Simulation summary

HSE06-D3(BJ)//r²SCAN+rVV10 run on a-HfO2 with a surface OH coverage of 6.7 per nm², reaction O-H* + HfCl4 → O-HfCl3* + HCl at a full inhibitor layer of pinacolborane (bound by HBpin + H* → BC6H12O2* + H2; 3.3 per nm²), less one molecule per cell,, A = 1.19 nm² per cell (remark: not checked against measurements; one patch of a glass that a learned potential made) finished: reaction energy (from the separated reactants to the adsorbed products) = -1.16 eV, reaction energy (from the separated reactants to the separated products) = -0.83 eV
optB88-vdW//r²SCAN+rVV10 run on a-SiO2 with a surface OH coverage of 4.1 per nm², reaction O-[C3H9Si]* + Mn(iPr-amd)2 → O-Mn(iPr-amd)* + [C3H9Si]iPr-amd (Mn(iPr-amd)2 = bis(N,N'-diisopropylacetamidinato)manganese) at a full inhibitor layer of (dimethylamino)trimethylsilane (bound by SiMe3(NMe2) + H* → SiC3H9* + C2H7N; 2.8 per nm²), A = 1.45 nm² per cell (remark: not checked against measurements; a higher saddle may lie on the way; an unconfirmed saddle; one patch of a glass that a learned potential made; the slab has a lower form) finished: transition-state energy (relative to the separated reactants) = 2.21 eV, activation barrier (from the adsorbed state) = 3.50 eV
transition-state theory on rev-vdW-DF2//r²SCAN+rVV10 run on amorphous TiO2 slab with a surface OH density of 4.1 nm⁻² after a single ligand exchange between (NtBu)2(NMe2)2Mo and O-H* giving O-Mo(NtBu)2(NMe2)* and Me2NH, H2 adsorbed, 10 Pa gas pressure, 1.46 nm² cell (remark: not checked against measurements; one patch of a glass that a learned potential made; the precursor's own reaction is doubtful) finished: log10 of the equilibrium fractional coverage by the intact molecule, ignoring reactions (250 °C) = -8.9
transition-state theory on optB88-vdW//r²SCAN+rVV10 run on clean ruthenium (0001) surface, reaction HfCl4 → HfCl3* + Cl* at a full inhibitor layer of CF3C2H4SH (bound by CF3C2H4SH → C3H4SF3* + ½ H2; 5.7 per nm²), 10 Pa gas pressure, 1.57 nm² cell (remark: not checked against measurements; an inhibitor lifts off the surface, over an unknown barrier; from a constrained structure, not a true saddle; includes a rearrangement of the surface; the final products' energy is unknown; the inhibitors move aside, over an unknown barrier; the top may be a constrained point on the way into the layer; with estimated vibrations) finished: log10 of the net rate per site in s⁻¹, ignoring competing reactions (150 °C) = -34.3, log10 of the net rate per site in s⁻¹, ignoring competing reactions (250 °C) = -27.8, log10 of the net rate per site in s⁻¹, ignoring competing reactions (350 °C) = -23.4